Computed values

AgCuZnSiTeSe3 in P1 by r2SCAN meta-GGA → formation energy from the elements -0.39 eV per atom
TiRhCuSi2 in I-4m2, #119 by revTPSS → calculated bandgap 0.00 eV
wurtzite BeS in P63mc by HSE03 → calculated direct gap Eg,dir 6.022 eV
NbPdCu4 in F-43m, #216 by r2SCAN+SOC → atomic volume 12.9 Å^3/atom
Mo3In in Pm-3n, #223 by HSE06 hybrid DFT (remark: without LO-TO splitting) → maximum zone-center phonon frequency (no LO-TO splitting) 247 cm⁻¹
YTlSSe in P-6m2, #187, -1.2% uniaxial strain along [0001] by GGA-PBEsol (remark: without LO-TO splitting) → maximum zone-center phonon frequency (no LO-TO splitting) 278 cm⁻¹
PtTe5 in Cmmm, #65, at 4.5 GPa by optB88-vdW → average DOS within approximately ±0.2 eV of the Fermi level 0.376 states/eV per atom
Ba4SbICl4 in Cm by r2SCAN meta-GGA (remark: without LO-TO splitting) → maximum zone-center phonon frequency (no LO-TO splitting) 187 cm⁻¹
Mg3Pb2HgS6 in P3m1, #156, on the lattice of Mg3Cd2HgS6 by GGA-PBEsol → lowest q = 0 optical phonon frequency ν_opt (minus sign if imaginary) -38.53 cm⁻¹
Sr6Sb2AsBr3 in C2/m by optB88-vdW → formation energy from the elements -1.69 eV per atom
Bi4S3SeTe2 in R3m, #160 by r2SCAN+D3(BJ) → calculated bandgap 0.36 eV
Ba2SrMoO6 in Fm-3m, #225 by GGA-PBEsol → formation energy from the elements -2.72 eV per atom
Sc3Co2Ni in P4/mmm, #123 by rVV10 → average DOS within approximately ±0.4 eV of the Fermi level 0.561 states/eV per atom, spin polarization near the Fermi level 14.87 %, largest local spin magnetic moment μ_spin 0.679 Bohr magnetons
Lu2Sc2S3O4 in Amm2 by HSE06 hybrid DFT → mean interatomic distance between scandium and its 4 nearest neighbouring atoms 2.100 Å
MgZrCu in P4/nmm, #129 by GGA-PBEsol → resistivity–mean free path product in the basal plane 13.49 10⁻¹⁶ Ω m², ρ0 × λ (∥ c) 15.63 10⁻¹⁶ Ω m², Poisson's ratio νH in the Hill approximation 0.255, longitudinal sound speed in the polycrystalline material 4.865 km/s, transverse acoustic velocity vT in polycrystalline form 2.791 km/s, θD^el 350.5 K
ordered AlP0.5As0.5 in I-42d, #122 by PBE0 → calculated direct gap Eg,dir 2.807 eV
Na2LaBiS4 in P2/m, #10, +1.5% uniaxial strain along [100] by DD-r2SCANH → calculated bandgap 3.05 eV
MgHg3TeSe3 in Cm, #8 by PET-OMat-S (machine-learned potential) → formation energy from the elements -0.41 eV per atom
CdHg2ZnTe4 in Pmm2, #25 by MACE-MPA-0 (machine-learned potential) → formation energy from the elements -0.33 eV per atom
NiAuTe in F-43m by HSE06 hybrid DFT (remark: doubtful: it includes the strain energy of another functional's geometry) → formation energy from the elements -0.02 eV per atom
Ba2Te2SeS in P1, -2.4% biaxial strain in the (001) plane by HSE06 hybrid DFT → lowest q = 0 optical phonon frequency ν_opt (minus sign if imaginary) 32.45 cm⁻¹
CoNiAgIr in Pmm2, #25 by MS-B86bl → atomic volume 13.5 Å^3/atom
SrTiPd2Al in I-4m2, #119 by LAK → formation energy from the elements -0.49 eV per atom
Hf2CN4 in P-3m1, #164, -1% uniaxial strain along [0001] by HSE06 hybrid DFT → calculated bandgap 3.55 eV
MgNbVO2F8 in Cm, #8, +2.4% uniaxial strain along [100] by BEEF-vdW → calculated bandgap 2.59 eV
Ti2WB6 in R-3m, #166 by HSE06 hybrid DFT (remark: without LO-TO splitting) → maximum zone-center phonon frequency (no LO-TO splitting) 896 cm⁻¹
In4Al2AsBi5 in P3m1, #156 by GGA-PBEsol → lowest q = 0 optical phonon frequency ν_opt (minus sign if imaginary) 17.87 cm⁻¹
PtPbSbO6 in P312, #149 by optB88-vdW → atomic volume 13.7 Å^3/atom
CaFeMnP2 in I-4m2 by r2SCAN meta-GGA → lowest q = 0 optical phonon frequency ν_opt (minus sign if imaginary) 181.9 cm⁻¹
boron nitride (BN) in P-6m2, #187 by r2SCAN+rVV10 → lowest q = 0 optical phonon frequency ν_opt (minus sign if imaginary) 57.65 cm⁻¹
Pt5Ga in P2/m, #10 by r2SCAN meta-GGA → calculated bandgap 0.00 eV
Pb5SnS5Te in P3m1, #156, -1% biaxial strain in the (11-20) plane by M06-SX → calculated bandgap 0.27 eV